According to GGA-PBEsol, diffusion of O along the Ru(0001)–TiN(111) coincidence boundary, TiN being N-terminated (matched at 16:13 surface cells, rotated by 13.9°, TiN strained by 0.3% and 0.3%) (remark: the same calculation in r2SCAN missed its lab check; an idealized interface; some host atoms leave their sites in the lowest form) has an activation energy for migration of interstitial O along [2-1-10] of 2.18 eV and an activation energy for migration of interstitial O along [01-10] of 2.18 eV.
According to GGA-PBEsol, diffusion of O through the fcc Ir lattice (remark: the same calculation in r2SCAN missed its lab check) has an interstitial O migration barrier of 2.35 eV.